Calculated properties

Formula, Space group, Functional, Theoretical electronic band gap [eV]
Be1 O5 Pt2, "Cmcm, #63", HSE06, 2.88
Sb2 Se2 Te1, "R3m, #160", HSE06, 0.78
MgBe2Se3, Cc, HSE06, 3.55
sodium tetrachlorobismuthate, "P2/c, #13", an optimally tuned hybrid with spin-orbit coupling, 4.56
H12 Ir1 Mg1 Na1 Y2, "R3m, #160", r²SCANh, 3.40
copper antimony ditelluride, "P3m1, #156", HSEsol, 0.78
Al1 Be2 F14 H4 In1 N1 Na2 Tl3, "P1, #1", r²SCAN+rVV10, 3.95
CdZn2InO4, I-42m, r²SCAN, 0.00
Ir2Pt3P10, P21/c, HSEsol, 1.30
Nb4 O10 Ta9, "P4/mmm, #123", r²SCAN, 0.00
La1 N3 Sr1 Ti1, "C2/c, #15", HSE06, 2.82
As4 B5 P1, "I-4m2, #119", HSE06, 1.60